Simulation summary

[r²SCAN on r²SCAN+rVV10 geometries] ZrO2(-111) (monoclinic, clean surface), N atom (bonded to 2 C and Zr, and to Zr of the surface; one of 2 alike) of intact adsorbed Zr(NEtMe)4, 0.75 nm⁻² coverage: Bader atomic charge q(N) in the electronic ground state = -1.30 e, QTAIM charge of N in the presence of the core hole, including the hole's charge = -1.22 e, increase in the adsorbate's Bader electron population with the core hole (an overestimate of the charge transfer) = 0.21, max–min spread in initial-state N 1s chemical shifts among like atoms = 0.27 eV
[r2SCAN] h-BN [P6_3/mmc], B antisite on the N site neighboring C on the N site, at the measured lattice, charge +3, atom: N with 4 B at 1.54 to 1.58 Å, 1.5 Å from the defect: ground-state q_Bader(N) = -2.25 e, defect-induced change in the Bader charge on nitrogen = -0.03 e